Calculated properties

compound  space group  system  method  remark  result
single Mo vacancy in suspended monolayer 2H-MoS2 subjected to 4% equibiaxial tension  -  -  rev-vdW-DF2  its spin or shape changed in this method; such values missed their lab check  trap level Et − Ev (+/0) -0.40 eV; acceptor ionization energy (0/-) 0.49 eV; trap depth Ec − Et (0/-) 0.41 eV
zinc blende gallium phosphide  -  Re at the Ga position, total magnetic moment 1 μB for q = +1 and 0 μB for q = 0  HISS  this method missed its lab check  trap level Et − Ev (+/0) 0.53 eV; donor ionization energy (+/0) 2.01 eV
monoclinic zirconia  -  C interstitial defect, total magnetization (μB): 1 for q = -3, 0 for q = -4, metastable minimum for q = -3  HSE  one charge is never the lowest (negative U); the same atoms are lower as another defect  trap level Et − Ev (3-/4-) 3.45 eV; trap depth Ec − Et (3-/4-) 1.84 eV
alpha-Al2O3  R-3c  C on Al's site next to Ca on Al's site, in its lowest form at each charge  r²SCAN  not checked against measurements  acceptor ionization energy (0/-) 4.36 eV; pressure coefficient of ε(0/-1) − EV 8 meV/GPa; d[EC − ε(0/-1)]/dP 42 meV/GPa
wurtzite gallium nitride  P6_3mc  complex of Cd at the Ga position and a F interstitial defect, ground-state configuration in each charge state  r²SCAN  the spin is unsure; not checked against measurements  acceptor ionization energy (0/-) 0.10 eV; pressure coefficient of ε(0/-1) − EV -21 meV/GPa; d[EC − ε(0/-1)]/dP 56 meV/GPa
rhombohedral perovskite lanthanum aluminate  -  Sr at the La position, total magnetic moment 2 μB for q = +1 and 1 μB for q = 0  HISS  this method missed its lab check  trap level Et − Ev (+/0) 0.46 eV; donor ionization energy (+/0) 5.70 eV
β-silicon nitride  -  Ta interstitial defect, total magnetic moment 3 μB for q = +2 and 2 μB for q = +1  r²SCAN  this method missed its lab check  trap level Et − Ev (2+/+) 2.48 eV; trap depth Ec − Et (2+/+) 2.51 eV
2H-aluminum nitride  -  As at the N position, total magnetic moment 1 μB for q = +3 and 2 μB for q = +2  HSE  the spin is unsure  trap level Et − Ev (3+/2+) 0.38 eV; trap depth Ec − Et (3+/2+) 5.21 eV
cubic Sc2O3  Ia-3  Al on Sc's site next to a vacancy of Sc, in its lowest form at each charge  HSE  the pair may not be bound; its two charges lie on unlike sites or axes; not checked against measurements  trap level Et − Ev (0/3-) 1.98 eV; pressure coefficient of ε(0/-3) − EV 14 meV/GPa; d[EC − ε(0/-3)]/dP -6 meV/GPa
α-quartz silica  P3_221  complex of C at the O position and a Cu interstitial defect, total magnetization (μB): 1 for q = -2, 0 for q = -3, metastable minimum for q = -2  HSE  one charge is never the lowest (negative U); an unsure charge correction  trap level Et − Ev (2-/3-) 5.77 eV; trap depth Ec − Et (2-/3-) 2.06 eV
rhombohedral Sb2Te3  R-3m  F on Te's site, on the 3a site with 6 Sb neighbours at a mean 3.16 Å  HSE  an unsure finite-size correction; spin-orbit coupling matters here, and is left out; this method missed its lab check  trap level Et − Ev (+/-) 0.28 eV
c-silicon  -  complex of substitutional Bi and substitutional Te, total magnetic moment 0 μB for q = +3 and 1 μB for q = +2  r²SCAN  one charge is never the lowest (negative U); the pair isn't bound at some charges; one charge would lose its carrier to a band; this method missed its lab check  trap level Et − Ev (3+/2+) -0.10 eV; trap depth Ec − Et (3+/2+) 0.88 eV
LiNbO3-type lithium tantalate  -  Br at the O position  G0W0@r²SCAN + r²SCAN relaxation energies  the host's gap is unsure; not converged with the cell's size; not checked against measurements  trap level Et − Ev (3+/+) 1.32 eV
GaAl3P4  P-43m  interstitial As, an ordered alloy  DD-RSH-CAM  a charge may not be stable; a lower state may be missing; the guest may have taken a host atom's site; this method missed its lab check  trap level Et − Ev (4+/+) 0.20 eV; trap depth Ec − Et (4+/+) 2.26 eV
zinc-blende InP  F-43m  As on In's site, net spin 1 μB at charge +1 and 0 μB at charge 0  HISS  this method missed its lab check  trap level Et − Ev (+/0) 1.13 eV; donor ionization energy (+/0) 0.60 eV
Si at the Sn site of monolayer SnSe in its puckered, phosphorene-type phase (free-standing)  -  -  r²SCAN+rVV10  an unsure charge correction; such values missed their lab check  trap level Et − Ev (2+/0) 0.12 eV; trap depth Ec − Et (2+/0) 1.26 eV; ε(+2/0) vs. vacuum -4.53 eV
MgZn3Se4  P-43m  Au at the Mg position, ordered alloy  HSE  spin-orbit coupling matters here, and is left out; less sure for a partly filled d or f shell; the host's gap may be too narrow  trap level Et − Ev (+/0) 0.37 eV; donor ionization energy (+/0) 2.27 eV; acceptor ionization energy (0/-) 0.91 eV; trap depth Ec − Et (0/-) 1.73 eV
GaAlSb2  P-4m2  Ni at the Ga position, ordered alloy  r²SCAN+rVV10 with HSE06 band edges  spin-orbit coupling matters here, and is left out; less sure for a partly filled d or f shell; a charge may not be stable; this method missed its lab check  trap level Et − Ev (-/2-) 1.01 eV; trap depth Ec − Et (-/2-) 0.08 eV
MgZnSe2  P-4m2  As at the Se position, ordered alloy  HSE  the host's gap may be too narrow; not checked against measurements  trap level Et − Ev (+/0) 0.45 eV; donor ionization energy (+/0) 2.49 eV; acceptor ionization energy (0/-) 1.22 eV; trap depth Ec − Et (0/-) 1.72 eV
cubic La2O3  Ia-3  B on O's site  DD-RSH-CAM  r2SCAN misplaces the host's 4f levels; the host's gap may be too wide  trap level Et − Ev (4+/2+) 4.47 eV; trap depth Ec − Et (4+/2+) 1.74 eV; trap level Et − Ev (2+/+) 4.99 eV; trap depth Ec − Et (2+/+) 1.23 eV; trap level Et − Ev (+/-) 5.25 eV; trap depth Ec − Et (+/-) 0.97 eV
ferroelectric lithium niobate  -  Na at the Nb position  HSE  a charge may not be stable; the host's gap is unsure  trap level Et − Ev (3+/2+) 1.57 eV; trap depth Ec − Et (3+/2+) 3.56 eV; trap level Et − Ev (2+/+) 1.63 eV; trap depth Ec − Et (2+/+) 3.50 eV; trap level Et − Ev (+/0) 1.78 eV; donor ionization energy (+/0) 3.35 eV
HfZrO4  Pc  vacancy of O next to a vacancy of Zr, on the O site with 2 Hf + 1 Zr neighbours at a mean 2.11 Å, net spin 0 μB at charge +2 and 1 μB at charge +1, in a metastable form at charge +2  DD-r²SCAN  the host itself traps this carrier about as well  trap level Et − Ev (2+/+) 0.20 eV; trap depth Ec − Et (2+/+) 6.13 eV
zinc blende aluminum arsenide  -  complex of Te at the As position and an Al monovacancy, ground-state configuration in each charge state  r²SCAN  not checked against measurements  trap level Et − Ev (-/2-) 0.90 eV; pressure coefficient of ε(-1/-2) − EV -6 meV/GPa; d[EC − ε(-1/-2)]/dP -14 meV/GPa
yttrium aluminum garnet (YAG)  -  Ta interstitial defect  HSE  a lower state may be missing; spin-orbit coupling matters here, and is left out; less sure for a partly filled d or f shell; the host's gap may be too narrow; this method missed its lab check  trap level Et − Ev (+/0) 5.54 eV; donor ionization energy (+/0) 0.75 eV; acceptor ionization energy (0/-) 6.06 eV; trap depth Ec − Et (0/-) 0.23 eV